Simulation summary

* AlN, Al-site Zr (Zr_{Al}), charge +1: GGA-PBEsol d(Zr–N) for the 3 closest N atoms 2.03 Å, harmonic zirconium–nitrogen stretch constant for the 3 closest nitrogen atoms 14.8 eV/Å², 4th shortest Zr–N interatomic distance 2.06 Å, spring constant along the line from zirconium to the 4th closest nitrogen atom 11.8 eV/Å²